Calculated properties

clean monoclinic ZrO2(-111) slab, surface O atom (bonded to 3 Zr, and to C of the adsorbate; 0.4 Å below the adsorbate-free surface's top heavy atom) beside reacted hexafluorobutadiene (split into C4F4 (on O and Zr) and 2 × F (on Zr)), coverage = 0.75/nm2
functional: PBEsol ΔSCF on r2SCAN+rVV10 geometries
remark: its lab check passed, but had no case like this; other products may be lower
O 1s core ionization energy (relative to the vacuum level of the surface with no adsorbate, calibrated using one experimental peak): 537.51 eV
binding energy offset of the oxygen 1s photoemission peak from the substrate's own peak: 2.17 eV

H-terminated Si(100)-(2×1) (one H per dimer atom), surface Si atom (bonded to 3 Si, and to Mo of the adsorbate; 0.1 Å above the adsorbate-free surface's top heavy atom) beside the adsorbed product of the step Si-H* + Mo(NtBu)2(NMe2)2 → Si-Mo(NtBu)2(NMe2)* + HNMe2, coverage = 0.85/nm2
functional: PBEsol ΔSCF on r2SCAN+rVV10 geometries
remark: its lab check passed, but had no case like this; the product may have lower forms
Si 2p3/2 core ionization energy (relative to the vacuum level of the surface with no adsorbate, calibrated using one experimental peak): 103.87 eV
binding energy offset of the silicon 2p3/2 photoemission peak from the substrate's own peak: -0.12 eV

dissociation of adsorbed CCHCHCO into adsorbed CCHCHC and O on Rh(111)
functional: harmonic transition-state theory on r2SCAN+rVV10//rev-vdW-DF2
remark: the same calculation in rev-vdW-DF2 missed its lab check on barriers; the slab's lower magnetic state isn't used
200 °C forward rate constant, log10(k/s⁻¹): -6.0
300 °C forward rate constant, log10(k/s⁻¹): -2.6
400 °C forward rate constant, log10(k/s⁻¹): -0.2
300 °C reverse rate constant per site at unit coverages, log10(k/s⁻¹): -3.3

Ti vacancy in a stack of amorphous HfO2 and amorphous SiO2 between TiN(001) electrodes with 1.7 more O per nm², in the electrode's outer plane at interface 1 (with the amorphous HfO2), at a site bonded to 5 N + 1 O, 8.6×10¹³ per cm²
functional: r²SCAN
remark: one site in one model; not checked against measurements
formation energy at the electrode's Fermi level (against hcp Ti): 3.85 eV

α-Ga2O3 (space group R-3c), Fe on Ga's site, neutral, 5 unpaired electrons, 1e20 defects/cm³, averaged over directions
functional: HSE06 (partly with r2SCAN force constants) + T-matrix and Boltzmann transport
remark: the same calculation in r2SCAN missed its lab check; leaves out scattering by the defect's spin or reorientation
lattice thermal conductivity reduction at room temperature: 0.49 %
excess thermal resistivity at room temperature: 0.34 m K/kW

SiBrCl2_ads → SiBrCl_ads + Cl_ads on silicon-terminated Mo3Si(110)
functional: RPBE//rev-vdW-DF2
remark: not checked against measurements
reaction energy at infinite separation of the adsorbed species: 0.16 eV

HfCp2Me2 adsorbed on amorphous SiO2 with 4.1 Si-CH3 per nm², non-dissociative adsorption, θ = 0.69 nm⁻²
functional: RPBE-D3//r2SCAN+rVV10
remark: not checked against measurements; one small patch, and a learned potential made the glass
Ead (negative values indicate attraction to the surface): -0.68 eV

CH2C(CH)N on a NiSi(010) surface terminated by both Ni and Si atoms (indexed with b < a < c)
functional: r2SCAN+rVV10//rev-vdW-DF2
remark: the same calculation in rev-vdW-DF2 missed its lab check
ΔEf (vs. CH4(g), NH3(g), H2(g)): 3.54 eV

isolated neutral Zn–As atom pair, lowest state found, V(r)/(Z_1Z_2e²/4πε_0r)
functional: scalar-relativistic r2SCAN
remark: not checked against measurements
screening function Φ(R = 0.6 Å): 0.0365
screening function Φ(R = 0.7 Å): 0.0249
screening function Φ(R = 0.8 Å): 0.0166
screening function Φ(R = 0.9 Å): 0.0108
screening function Φ(R = 1 Å): 0.00717
screening function Φ(R = 1.1 Å): 0.00488

β-ZrF4(100), ligand transfer F* + SiCl4 → Cl* + SiFCl3, which hands Cl to a top Zr atom (originally bonded to 6 F), 1.54 nm² cell
functional: r2SCAN+rVV10
remark: the product has a lower form
zero-point contribution to the reaction energy with reactants and products both at infinite separation: 0.02 eV

tetragonal CuAl2 intermetallic (space group I4/mcm, no. 140), diffusion of interstitial Cl
functional: RPBE on rescaled r2SCAN geometries
remark: not checked against measurements
Em along [001] (no ZPE): 0.82 eV
Em along [001] (incl. r2SCAN ZPE): 0.80 eV

reaction NH3* → NH2* + H* on Ru(0001) precovered with 1.3 dmbd per nm², 1.59 nm² cell, dmbd: 2,3-dimethylbutadiene
functional: harmonic transition-state theory on RPBE//rev-vdW-DF2
remark: any barrier to entering the layer is left out
log10 γ (reaction probability per gas-phase collision with the surface, no blocking by the layer, 300 °C): -8.8

CoCp adsorbed on Co/Si-terminated CoSi(100) precovered with 13.7 Si per nm², cell cross-section 1.17 nm^2
functional: rev-vdW-DF2
minimum bond length from adsorbed-species cobalt to surface silicon: 2.28 angstrom
d_max(Co-C) within the adsorbate: 2.11 angstrom
longest carbon-carbon bond length in the adsorbate: 1.43 angstrom

single Cu atom adsorbed on a pseudomorphic Pd bilayer on W(110)
functional: GGA-PBEsol
remark: not checked against measurements; the added element's arrangement is assumed
ΔE_hop, easy direction: 0.538 eV

α-Al2O3 (0001), clean surface, etch step CCl4(g) → CCl3 (near the surface, with no covalent bond to it) + Cl (on 1 Al), where the CCl3 is held as a cation (CCl4 breaking its C-Cl bond), 1.37 nm^2 surface supercell
functional: r2SCAN+rVV10
remark: not checked against measurements
Ea from the adsorbed state: 0.33 eV
transition state energy with respect to the separated reactants: -0.41 eV
overall activation barrier (maximum energy increase from any state to a subsequent one): 0.33 eV

clean Mo(110), reaction Mo(PhEt)2 → C16H19Mo* + H* (by C-H scission; Mo(PhEt)2 = bis(ethylbenzene)molybdenum) at a full inhibitor layer of acetic acid (bound by AcOH → C2H3O* + O* + ½ H2; 3.9 per nm²), simulation cell cross-section 1.54 nm²
functional: r2SCAN+rVV10
remark: not checked against measurements
ETS relative to the separated reactants: 1.55 eV
activation barrier relative to the adsorbed state: 2.82 eV
inhibitor-induced shift in transition-state energy (inhibited minus uninhibited surface, each at its best site): 5.07 eV
reaction energy before product desorption, relative to the separated reactants: 0.60 eV

tetragonal lanthanum platinum silicide LaPt2Si2 (space group P4/nmm, no. 129), r2SCAN-optimized geometry
functional: LAK
average carrier speed at the Fermi level: 5.83 ×10⁵ m/s

Ti-doped wurtzite Al0.75Sc0.25N with Ti on 12.5% of cation sites and charge-compensating vacancies on 4.17% of cation sites, 0 GPa, Al28Sc12Ti6N48 quasirandom supercell, single configuration
functional: HSE
ε11^S (static, ⊥ c): 10.18
εzz (static, z ∥ c) at constant strain: 19.69

gas-phase ion-pair formation e⁻ + Ir(dmae)2 → Ir(dmae)⁻ + dmae⁺ (rearranged) + e⁻, dmae: 2-dimethylaminoethoxo
functional: r2SCAN-D4//ωB97X-D3(BJ)
remark: not checked against measurements; a ground state's spin is unsure
thermochemical threshold Eth(0 K): 10.06 eV

a free-standing (101) film of 7 cation layers cut from rutile (P42/mnm) TiO2, bare
functional: r2SCAN+rVV10
remark: not checked against measurements; the k-mesh can miss a band edge
VBM depth below the mean vacuum level of the two faces: 6.92 eV
mean of the top- and bottom-surface EAs: 4.60 eV
computed band gap (counting any surface states): 2.33 eV

cubic indium phosphide InP (space group F-43m, no. 216), (110) APB, after a lateral shift from the ideal structure, 2% in-plane biaxial compressive strain, fault spacing 30 Å
functional: TASK on r2SCAN geometries
remark: not checked against measurements
computed bandgap narrowing: 0.459 eV
ΔE_VBM (E_VBM minus that of the perfect crystal): 0.340 eV
E_CBM − E_CBM(perfect crystal): -0.119 eV

amorphous InGaZnO4 (cooled at 270 K/ps), O atom (bonded to 3 In and 1 Zn at 1.97 to 2.21 Å), defect-free, quenched sample 7
functional: r2SCAN with semicore states
remark: such values missed their lab check; a learned potential made the glass
¹⁷O NMR quadrupolar coupling parameter C_Q: 2.03 MHz

α-Ti
functional: RPBE
remark: not checked against measurements; the lattice has imaginary phonons at 295 K in one or more functionals
a-axis Drude plasma energy squared: 13.5 eV²
cc component of the squared intraband plasma frequency, (ħω_p,cc)²: 14.3 eV²

(0001) face of beta-Si3N4 carrying 6.0 NH2 sites and 6.0 NH sites per nm², band of the symmetric N-H stretch of NH2 bonded to Hf and Si (one mode per cell) at the reacting site after the step N-H* + Hf(NEtMe)4 → N-Hf(NEtMe)3* + HNEtMe, supercell cross-section 1.5 nm²
functional: rev-vdW-DF2
remark: the product may have lower forms
mean length of the bonds involved in the stretch: 1.027 angstrom

N dangling bond (backed by two Si) with S in place of the N near the interface of Si4O5N2 on Si(001), 4.5 Å deep in a-Si4O5N2, measured from interface 2
functional: HISS
remark: one site in one model; not checked against measurements
passivation reaction energy (negative if exothermic) exchanging atoms with orthorhombic S8 and N2 molecules (Fermi level at mid-gap of Si): -1.21 eV

gaseous RuF3Cl⁺, cation of: chlorotrifluororuthenium
functional: ωB97M-V//ωB97X-D3(BJ)
remark: a ground state's spin is unsure
2S+1 (ground state): 2

aqueous cleavage of the Si-F bond of Si(SiH3)3-F (a cluster model of silicon after a halogen's etch) by water (helped by NH4⁺), direct mechanism with no adduct intermediate, 3 additional explicit waters, etchant concentration 1 mol/L
functional: ωB97M-V/SMD//B3LYP-D4
remark: this method missed its lab check
ΔEel(separated reactants → reactant complex): -36.6 kJ mol⁻¹
electronic energy of the transition state relative to the separated reactants (Si-O forms, Si-F breaks and 4 H transfers): 18.2 kJ/mol
electronic energy ΔE of the product complex referenced to the free reactants: -14.8 kJ mol⁻¹

amorphous hydrogenated silicon nitride (SiN:H) with 20 atomic percent hydrogen (simulation cell Si44N62H26), reaction Si-N + CH3OH → Si-OCH3 + H-N of one molecule with one Si-N bond, typical-bond average, N = 3
functional: r2SCAN on r2SCAN+rVV10 geometries
remark: the same calculation in r2SCAN+rVV10 missed its lab check on reaction energies; the glass is a bond-switching model; many such bonds gave no path; at some sites the attacked bond doesn't fully break; at some sites it includes a lasting rearrangement of the glass
reaction energy relative to the gas-phase molecule and the pristine glass (negative = exothermic): 2.55 eV

a-Al2O3-coated a-InGaZnO4, O atom (bonded to 4 Al at 1.77 to 2.11 Å; 4.1 Å from the defect's centre; 4.5 Å into the amorphous Al2O3 from the interface) at an O vacancy (charge +2; 0.4 Å into the amorphous Al2O3 from the interface) in a stack
functional: r2SCAN ΔSCF on HSE06 geometries
remark: atoms' shifts narrowly missed their lab check; one small model of the interface; includes a wider rearrangement of the stack; atoms move off their sites
ΔEB(O 1s) relative to the same atom in the defect-free system: 1.49 eV

amorphous In-Ga-Zn oxide (In:Ga:Zn = 1:1:4), O atom (bonded to 1 Ga and 2 Zn; 3.70 Å from the defect) at an O vacancy (charge 0; the missing O was bonded to 1 Ga and 2 Zn; nearest metals Zn at 1.5 Å, Ga at 1.6 Å, Zn at 1.8 Å, Zn at 3.4 Å and In at 3.6 Å)
functional: HSE06 on r2SCAN geometries
remark: such values missed their lab check; a learned potential made the glass
¹⁷O NMR quadrupolar coupling parameter C_Q: 4.36 MHz

F on O's site in amorphous Ga-Zn oxide (Ga:Zn = 5:1), at an O site originally bonded to Ga at 1.90 Å, Ga at 1.92 Å, Zn at 2.01 Å, Zn at 2.12 Å
functional: HISS
remark: a learned potential made the glass; not checked against measurements; one site in one model
charge-state transition level (+/-) under the CBM: 0.22 eV

SiCl3CH3 adsorbed on Ni-terminated δ-Ni2Si(100) (axes b < a < c)
functional: RPBE//rev-vdW-DF2
remark: the same calculation in rev-vdW-DF2 missed its lab check
adsorption energy, with more negative values meaning stronger binding: -0.03 eV
formation energy with CH4(g), SiH4(g), HCl(g) and H2(g) as reference species: -1.99 eV